{"formula": "TiRuGe", "sg": "Ima2", "case": "(101) surface", "xc": "DFT (r2SCAN)", "surface energy per unit area [J/m²]": 1.9}
{"formula": "(211)-oriented Zn₂GeSiP₄ surface", "sg": "I4̄", "xc": "DFT (r2SCAN)", "surface energy per unit area [J/m²]": 1.0}
{"formula": "(201̄)-oriented Sc₃FeGe₃ surface", "sg": "C2/m", "xc": "DFT (r2SCAN)", "surface energy per unit area [J/m²]": 1.1}
{"formula": "(0001)-oriented Dy₄Se₃ surface", "sg": "R3̄m", "xc": "r2SCAN+rVV10", "surface energy per unit area [J/m²]": 1.2}
{"formula": "(021)-oriented Ba₂Ag₅Sn₃ surface", "sg": "Ibam", "xc": "r2SCAN+rVV10", "surface energy per unit area [J/m²]": 0.8}
{"formula": "(100)-oriented YIn₇Si₈O₂₈ surface", "sg": "C2", "xc": "DFT (r2SCAN)", "surface energy per unit area [J/m²]": 1.1}
{"formula": "(116)-oriented LiRh₃Zn₄ surface", "sg": "I4/mmm", "xc": "DFT (r2SCAN)", "surface energy per unit area [J/m²]": 1.7}
{"formula": "(021)-oriented KNa₃Ga₄Te₆ surface", "sg": "C2/m", "xc": "r2SCAN+rVV10", "surface energy per unit area [J/m²]": 0.4}
{"formula": "SmNi2Sn2", "sg": "P4/nmm", "case": "(103) surface, no spin", "xc": "DFT (r2SCAN)", "surface energy per unit area [J/m²]": 1.2}
{"formula": "(110)-oriented CuHgSe₂ surface", "sg": "I4̄2d", "xc": "DFT (r2SCAN)", "surface energy per unit area [J/m²]": 0.3}
{"formula": "K4HfO4", "sg": "P-1", "case": "(10-1) surface", "xc": "DFT (r2SCAN)", "surface energy per unit area [J/m²]": 0.4}
{"formula": "(012)-oriented NaSrFeF₆ surface", "sg": "P2₁2₁2₁", "xc": "r2SCAN+U", "surface energy per unit area [J/m²]": 0.5}
{"formula": "(010)-oriented Ag₂InGaO₄ surface", "sg": "C2/m", "xc": "DFT (r2SCAN)", "surface energy per unit area [J/m²]": 0.9}
{"formula": "Cu2InAlSeS3", "sg": "P1", "case": "(10-1) surface", "xc": "r2SCAN+rVV10", "surface energy per unit area [J/m²]": 0.7}
{"formula": "(112)-oriented NbNi₂B₂ surface", "sg": "I4/mmm", "xc": "DFT (r2SCAN)", "surface energy per unit area [J/m²]": 2.6}
{"formula": "(110)-oriented Tb₂MgGe₂ surface", "sg": "P4/mbm", "xc": "DFT (PBEsol)", "surface energy per unit area [J/m²]": 1.4}
{"formula": "(101̄0)-oriented MAX-phase Hf₂SnN surface", "xc": "DFT (r2SCAN)", "remark": "perhaps lowered by a distortion", "surface energy per unit area [J/m²]": 1.3}
{"formula": "(151)-oriented LiAg₃Au₃ surface", "sg": "Cmmm", "xc": "DFT (r2SCAN)", "surface energy per unit area [J/m²]": 0.9}
{"formula": "MoAs", "sg": "P-6m2", "case": "(11-21) surface", "xc": "r2SCAN+rVV10", "surface energy per unit area [J/m²]": 2.0}
{"formula": "(101̄4)-oriented 9R-BaSiO₃ surface", "xc": "DFT (r2SCAN)", "surface energy per unit area [J/m²]": 0.5}
{"formula": "Hf9Mo4B", "sg": "P63/mmc", "case": "(10-11) surface", "xc": "DFT (r2SCAN)", "surface energy per unit area [J/m²]": 2.4}
{"formula": "ScTi2N2", "sg": "R-3m", "case": "(01-18) surface", "xc": "DFT (r2SCAN)", "surface energy per unit area [J/m²]": 1.9}
{"formula": "(101)-oriented V-phase Nb₄Ni₄Si₇ surface", "case": "spin polarization neglected", "xc": "DFT (r2SCAN)", "surface energy per unit area [J/m²]": 2.1}
{"formula": "(100)-oriented NaLuCl₄ surface", "sg": "Pbcn", "xc": "DFT (r2SCAN)", "surface energy per unit area [J/m²]": 0.1}
{"formula": "(001)-oriented ZrNbSe₄ surface", "sg": "P2/m", "xc": "r2SCAN+rVV10", "surface energy per unit area [J/m²]": 0.2}
{"formula": "(211)-oriented CuCd₂GaS₄ surface", "sg": "I4̄2m", "xc": "DFT (r2SCAN)", "surface energy per unit area [J/m²]": 0.6}
{"formula": "Ag2CdGeTe3Se", "sg": "Cm", "case": "(221) surface", "xc": "DFT (r2SCAN)", "surface energy per unit area [J/m²]": 0.3}
{"formula": "(101)-oriented TcPdAl₂ surface", "sg": "P4/mmm", "xc": "DFT (r2SCAN)", "surface energy per unit area [J/m²]": 2.3}
{"formula": "Mg8Cd15SiS24", "sg": "P1", "case": "(010) surface", "xc": "DFT (r2SCAN)", "surface energy per unit area [J/m²]": 0.3}
{"formula": "(101̄1)-oriented HfN surface", "sg": "P6₃/mmc", "xc": "DFT (r2SCAN)", "surface energy per unit area [J/m²]": 2.3}
{"formula": "(320)-oriented ZnHfN₂ surface", "sg": "Pna2₁", "xc": "DFT (r2SCAN)", "remark": "may be polar", "surface energy per unit area [J/m²]": 2.0}
{"formula": "(021)-oriented Na₂HfTe₃ surface", "sg": "C2/m", "xc": "r2SCAN+rVV10", "surface energy per unit area [J/m²]": 0.4}